DFT results

Formula	System	Functional	Average S–Zr bond length over 2 bonds to the defect S [Å]	Total spin moment m$_{spin}$ [Bohr magnetons]
monoclinic ZrO$_{2}$	S$_{O}$ defect, q = 0, 3-coordinate O site, point group C1	r2SCAN meta-GGA	2.403	0